Computed values

formula, symmetry, functional, result
Pd-Cu-Sn compound PdCuSn2, "P21/m, #11", r2SCAN, d_NN(Pd–Cu) 2.64 Å; d_NN(Cu–Sn) 2.66 Å; d_NN(Pd–Sn) 2.77 Å
potassium lithium neptunium bromide KLiNpBr6, "P-31c, #163", r2SCAN+rVV10, d_NN(Li–Br) 2.74 Å; d_NN(Np–Br) 2.77 Å; d_NN(K–Br) 3.21 Å
rhodium palladium germanide RhPd3Ge2, "Pmc21, #26", r2SCAN, d_NN(Pd–Ge) 2.43 Å; d_NN(Rh–Ge) 2.50 Å
LiAg2AsS4, "I-42m, #121", r2SCAN, d_NN(As–S) 2.19 Å; d_NN(Ag–S) 2.53 Å; d_NN(Li–S) 2.53 Å
potassium lanthanum praseodymium telluride K3LaPr2Te6, "C2/m, #12", r2SCAN+rVV10, d_NN(Pr–Te) 3.21 Å; d_NN(La–Te) 3.23 Å; d_NN(K–Te) 3.49 Å
Th4GeSe2S, "P2/m, #10", r2SCAN+rVV10, d_NN(Th–S) 2.87 Å; d_NN(Th–Ge) 2.93 Å; d_NN(Th–Se) 2.99 Å
scandium rhodium gallium germanide Sc3Rh2Ga3Ge, "P-62m, #189", r2SCAN, d_NN(Rh–Ga) 2.59 Å; d_NN(Ga–Ge) 2.65 Å; d_NN(Sc–Ge) 2.80 Å
praseodymium ruthenium iodide Pr3RuI3, "P21/m, #11", r2SCAN+rVV10, d_NN(Pr–Ru) 2.67 Å; d_NN(Pr–I) 3.23 Å
cesium rubidium tin arsenide CsRbSn2As2, "P3m1, #156", r2SCAN+rVV10, d_NN(Sn–As) 2.74 Å; d_NN(Rb–As) 3.40 Å; d_NN(Cs–As) 3.53 Å
lithium copper protactinium telluride Li2Cu2PaTe4, "C2/m, #12", r2SCAN+rVV10, d_NN(Cu–Te) 2.63 Å; d_NN(Li–Cu) 2.85 Å; d_NN(Pa–Te) 3.04 Å
Pd8ZnSb2, Immm, r2SCAN, d_NN(Pd–Zn) 2.64 Å; d_NN(Pd–Sb) 2.65 Å
YSbSe3, "R-3, #148", r2SCAN+rVV10, d_NN(Sb–Se) 2.80 Å; d_NN(Y–Se) 2.82 Å